Computed values

We ran PBEsol on r²SCAN geometries on scandium replacing tungsten in W₂N (tungsten nitride) [#141] (remark: not checked against measurements; the host's order may not be its lowest) and found that its solution energy of Sc relative to bulk Sc and bulk W is -2.64 eV.
We ran HSE06-D3(BJ) on r²SCAN+rVV10 geometries on a bilayer of ZrSSe (Se-Zr-S from the bottom) on ZrS2 in AbC BaC stacking (sites lettered from the bottom, anions in capitals, strained to a common lattice) (remark: not checked against measurements; sensitive to the layer spacing, which this method didn't relax) and found that its stacking energy with respect to AbC AcB is 1.56 meV per unit cell.
When the reaction SnCl2(g) + H* → SnHCl2* (insertion in a surface bond) at a surface Si atom on H-covered Si(111) (1.15 nm² cell) is calculated with r²SCAN+rVV10, the final length of the Sn-Si bond formed in the reaction is 2.59 Å and the final length of the Sn-H bond formed in the reaction is 1.71 Å.
We ran ωB97X-D3(BJ) on the transition state of the gas-phase protolysis NbCp(CO)4 + N2H4 → Nb(NH2NH)(CO)4 + CpH (singlet path) and found that its length of the Nb-C bond being cleaved is 2.74 Å, its Mayer bond order of the scissile niobium–carbon bond is 0.63, its length of the H-N bond being cleaved is 1.45 Å, its Mayer bond order of the scissile hydrogen–nitrogen bond is 0.26, its distance between the Nb and N atoms of the bond being made is 2.18 Å and its Nb–N Mayer bond order (forming bond) is 1.01.
When the band of the rock of NH2 bonded to Si (mixed with the Si-N stretch of NH bonded to Hf and Si; the lower in wavenumber of 2 such; one mode per cell) at the reacting site after the step N-H* + HfCp(NMe2)3 → N-Hf(C5H5)(NMe2)2* + HNMe2 on β-Si3N4(0001) with 6.0 NH2 and 6.0 NH per nm² (1.5 nm² cell) is calculated with PBEsol (remark: such values missed their lab check in r2SCAN+rVV10; the product may have lower forms), the band position (harmonic approximation) is 862 1/cm.
We ran rev-vdW-DF2 on SiH₂CH₃ adsorbed on Ni-terminated δ-Ni₂Si(100) (axes b < a < c) precovered with 5.7 CO per nm² (1.05 nm² of surface per periodic cell) (remark: this method missed its lab check on clean surfaces; the layer rearranges into a higher form than its reference, and a lower one may exist) and found that its E_f [CH₄(g)/SiH₄(g)/H₂(g) reference] is -0.94 eV and its adsorption energy relative to that on the clean surface (positive = destabilized) is 0.81 eV.
When a surface O atom (bonded to 5 Al; 2.2 Å below the adsorbate-free surface's top heavy atom; one of 2 alike) beside reacted SiCl2 (split into Si (on O) and 2 × Cl (on Al)) on bare α-Al2O3(0001) (coverage 0.73 per nm²) is calculated with r²SCAN+rVV10 (remark: other products may be lower), the shortest O–Al bond is 1.86 Å and the longest O–Al bond length is 2.11 Å.
We ran HSE06 on r²SCAN geometries on an O atom (bonded to 4 Zn; 3.33 Å from the defect) at an O vacancy with one H 2.7 Å away (charge -1; as H on metal; the missing O was bonded to 4 Zn; the metals nearest to the vacant site are Zn at 1.6 Å, Zn at 1.7 Å, Zn at 1.7 Å, Zn at 2.8 Å and Zn at 3.1 Å) in amorphous oxide of In and Zn in the atomic ratio 1:5 (remark: such values missed their lab check; a learned potential made the glass; metals trap two of the electrons, and in HSE06 such forms are almost never as stable as charge +1) and found that its C_Q(¹⁷O) is 0.63 MHz.
We ran optB88-vdW//rev-vdW-DF2 on atomic Si adsorbed on Si-terminated tetragonal WSi2(112) precovered with 14.5 O per nm² (1.24 nm² of surface per periodic cell) (remark: the same calculation in rev-vdW-DF2 missed its lab check on clean surfaces; the surface itself rearranges; the layer rearranges into a lower form than its reference; may include a further rebuilding of the surface) and found that its formation energy (reference species: SiH₄(g), H₂(g)) is -0.35 eV and its adsorption energy relative to that on the clean surface (positive = destabilized) is -0.36 eV.
When aluminum replacing lanthanum in cubic La₂O₃ [#206] (at the 24d position, 6 × O at ⟨d⟩ = 2.45 Å) is calculated with r²SCAN with HSE06 band edges (remark: the carriers may be the host's own; a charge may not be stable), the zero-phonon line (ZPL) for electron capture at q = +2 is 3.61 eV, the lattice relaxation energy for electron capture by the +2 charge state is 2.97 eV and the classical nonradiative multiphonon (NMP) barrier for electron capture in charge state +2 is 0.03 eV.
When the recoil ejection of CuBr from the surface of initially bare Cu(111), then modified (added Br: 6.1 per nm²) (kick along the outward normal to the group CuBr as a whole with ligands that it shared with its neighbours, which has 9 Cu-Cu and 2 Br-Cu bonds to the surface and whose Cu lies 2.03 Å below the highest atom, 0.66 nm² cell at 0 K, one trajectory after a recoil of 6.232 eV) is calculated with r²SCAN molecular dynamics, the sphere-integrated magnetic moment on the CuBr fragment after 20.69 fs is 0.00 μ_B, the sphere-integrated magnetic moment on the CuBr fragment after 36.86 fs is 0.00 μ_B, the sphere-integrated magnetic moment on the CuBr fragment after 59.95 fs is 0.00 μ_B, the sphere-integrated magnetic moment on the CuBr fragment after 81.25 fs is 0.00 μ_B, the sphere-integrated magnetic moment on the CuBr fragment after 106.4 fs is 0.00 μ_B and the sphere-integrated magnetic moment on the CuBr fragment after 131.56 fs is 0.00 μ_B.
We ran HSE06 on a copper substitutional in Ge (at the measured lattice, charge -1, spin 1, about C3v symmetry, nucleus: Cu with 4 Ge at 2.31 to 2.35 Å, part of the defect and with the most spin) (remark: the ground state is unsure; probably depends on the cell's size; sensitive to the k-mesh) and found that its net spin within the atom's Voronoi cell is 0.287 electrons, its PAW-sphere s spin population of the atom is -0.002 electrons, its local p-channel spin population (PAW-sphere projection) is 0.048 electrons and its d-projected spin magnetization within the atom's PAW sphere is 0.107 electrons.
When H interstitial at the coincidence-site-lattice interface between B20 CoSi(001) and Ti-terminated TiN(111) (lowest-energy interstitial position, area per solute 1.15 nm², commensurate at 6:15 surface cells, twist angle of 0°, in-plane strains of 1.5% and -2.4% in TiN) is calculated with r2SCAN (remark: not checked against measurements; an idealized interface, with no sites tried inside the TiN; r2SCAN probably overstates its magnetism; the host has moments that may be an artifact; the interface was relaxed in a higher electronic state), the segregation energy referenced to an interstitial site in bulk CoSi (negative values favor segregation) is -1.20 eV.
When an O atom (bonded to 3 In and 1 Zn; 3.04 Å from the defect) at an O vacancy holding one H (charge +1; as H on metal; the missing O was bonded to 2 In, 1 Ga and 1 Zn; nearest metals Ga at 1.7 Å, In at 2.2 Å, In at 2.5 Å, Zn at 2.5 Å and Ga at 3.2 Å) in a-In–Ga–Zn–O with cation ratio In:Ga:Zn = 2:1:3 is calculated with HSE06 on r²SCAN geometries (remark: such values missed their lab check; a learned potential made the glass), the C_Q(¹⁷O) is 3.02 MHz.
When H_i in a-In-Sn-Zn-O (In:Sn:Zn = 4:1:1) (Q = -1, μ3-hydroxo, r(M–O) = 2.20, 2.21, 2.33 Å for M = Sn, Zn, In, shortest r(H···O′) = 2.1 Å) is calculated with r2SCAN (remark: a learned potential made the glass; this method's wavenumbers just missed their lab check), the harmonic O-H stretching frequency is 3542 1/cm, the interatomic distance of the O–H bond is 0.976 Å and the net atomic charge of H from Bader analysis is 0.59 e.
When a-Sn-Zn-O (Sn:Zn = 1:2) containing an H_i defect (Fermi energy at EC, chemical potential set by ½H₂) is calculated with HISS (remark: a learned potential made the glass; the activation energy is too high, to judge by measurements on In-Ga-Zn oxides), the standard deviation among samples of the sum E_f(most stable site) + long-range Em, charge +1 is 0.17 eV.